Calculated properties

Within r2SCAN+U+rVV10, RbMnBr₃ [P6₃cm, No. 185] is found to have an average Bader charge of Rb of 0.88 e, an average Bader charge of Mn of 1.34 e and an average Bader charge of Br of -0.74 e. Within r2SCAN+rVV10, YbBr₃ [R-3, No. 148] is found to have an average Bader charge of Yb of 1.93 e and an average Bader charge of Br of -0.64 e.